Computed values

r2SCAN+rVV10 predicts that SiTe (Cmc21) (-0.75% uniaxial strain along [001]) (remark: doubtful) has a direction-averaged hole mass mh (harmonic mean) of 0.545 m_0. MACE-MPA-0 (machine-learned potential) gives MgCdZn₂O₄ (R3m) (-1% uniaxial strain along [0001]) an atomic volume of 13.4 Å³ per atom.